Crystal; Space group; Case; experiment; Method; Result
Pd; R-3m, No. 166; -; Pd (Fm-3m): plasma energy 6.5 eV (crystalline, Drude range up to 0.16 eV, damping 0.16 eV, optical), plasma energy 5.67 eV (from infrared Drude fit, optical); DFT (PBEsol); "mean density of states in a window of roughly ±0.2 eV centred on EF 2.279 states/eV per atom; polarization-averaged intraband plasma energy 6.072 eV; basal-plane Drude plasma energy ħω_p 6.560 eV; bare c-axis plasma frequency ωp,c 4.953 eV; product of resistivity and electron mean free path, averaged over directions 4.663 10⁻¹⁶ Ω m²; basal-plane ρλ 3.951 10⁻¹⁶ Ω m²"
In1 Ta3; P4/mmm, No. 123; (100) plane strained biaxially by -2.4%; -; HSE06 hybrid DFT; "mean density of states in a window of roughly ±0.2 eV centred on EF 0.439 states/eV per atom; average band velocity magnitude at EF 4.078 10⁵ m/s; strain energy Es 15.97 meV atom⁻¹; avg. in-plane stress (+ = tension) -5.781 GPa"
Al3 C3 Ta5 Zr1; Cm, No. 8; -; -; r2SCAN meta-GGA; "mass density 10.48 g cm⁻³; mean NN distance 2.349 Å; lattice parameter a 5.378 Å; cell length b 9.306 Å; lattice parameter c 7.271 Å; conventional-cell β 104.3 deg"
Cd3 Se1 Te3 Zn1; Pmm2, No. 25; -; -; DFT (PBEsol); wavenumber of the lowest-lying optical phonon at the Brillouin zone centre (negative if imaginary) 29.99 cm^-1